DFT results

Formula	Space group	Functional	Result
Pd2Cu2Au	C2/m	r2SCAN meta-GGA	interband ε2 at 3 eV 10; interband ε2 at 5 eV 5.2
Y4ZnSe3	Pm-3m	r2SCAN meta-GGA	interband ε2 at 0.5 eV 32; interband ε2 at 0.75 eV 31; interband ε2 at 1 eV 21; interband ε2 at 1.25 eV 21; interband ε2 at 1.5 eV 10; interband ε2 at 2 eV 5.8
Zr8Ga4CN3	P-3m1	r2SCAN meta-GGA	interband ε2 at 0.5 eV 45; interband ε2 at 0.75 eV 28; interband ε2 at 1 eV 29; interband ε2 at 1.25 eV 26; interband ε2 at 1.5 eV 22; interband ε2 at 2 eV 21
AuAs	P4_2/mmc	r2SCAN meta-GGA	interband ε2 at 0.5 eV 0.00; interband ε2 at 0.75 eV 0.04; interband ε2 at 1 eV 2.0; interband ε2 at 1.25 eV 19; interband ε2 at 1.5 eV 22; interband ε2 at 2 eV 17